Computed values

r²SCAN run on dysprosium cobalt boride DyCo2B2 in I4/mmm, (116) slab, without spin polarization finished: work function = 3.72 eV
r²SCAN run on Sr2Ca3Si2N6 in C2/c, (111) surface finished: surface energy = 1.25 J/m2
r²SCAN run on barium titanium fluoride BaTiF6 in R-3 finished: volume = 14.1 Å³/atom
r²SCAN run on Li2B5C2N3 in C222_1, neutral vacant nitrogen site, N-rich finished: defect formation energy = 6.79 eV
r²SCAN run on tantalum chromium germanide Ta11CrGe24 in C222 finished: energy of formation = -0.16 eV/atom
r²SCAN+U+rVV10 run on niobium vanadium oxide NbVO5 in P4/n, (001) slab finished: ionization energy = 9.07 eV
r²SCAN+rVV10 run on CsLi3Ba3Pt3 intermetallic in P4/nmm finished: largest atomic moment = 0.08 μB, magnetisation = 0.00 T, size of the spin polarisation at Fermi level = 1 %, lead of parallel spins over the best other order = 9 meV per magnetic atom
r²SCAN+rVV10 run on NaSr4GaAs2Te3 in P21/c, (203) surface finished: surface energy = 0.42 J/m2